{"formula": "C18H8N4Se2", "sg": "C2/m", "xc": "r2SCAN+D3(BJ)-ATM", "calculated bandgap [eV]": 0.0}
{"formula": "tetragonal TiPt2Al", "sg": "#123", "case": "-1% biaxial strain parallel to (001)", "xc": "SCAN", "calculated bandgap [eV]": 0.0}
{"formula": "cubic Mo3Al", "sg": "#225", "measured": "Mo3Al (A15, Pm-3n): band gap = 0 eV (a metal, no gap)", "xc": "HSE03", "calculated bandgap [eV]": 0.0}
{"formula": "CO2-III", "sg": "#64", "case": "under 6 GPa", "xc": "HSE06+D3", "remark": "doubtful: two programs disagree under rVV10", "calculated bandgap [eV]": 8.4}
{"formula": "rhombohedral CdSc4Ir2", "sg": "#166", "xc": "HSE06 hybrid DFT", "calculated bandgap [eV]": 0.0}
{"formula": "monoclinic Cd3SbBr3", "sg": "#6", "xc": "B3LYP", "calculated bandgap [eV]": 1.8}
{"formula": "rhombohedral CsHgN3O6", "sg": "#146", "xc": "r2SCAN meta-GGA", "remark": "doubtful: two programs disagree under PBEsol", "calculated bandgap [eV]": 1.6}
{"formula": "tetragonal Cs2HAuCl6", "sg": "#139", "xc": "HSE12", "calculated bandgap [eV]": 3.3}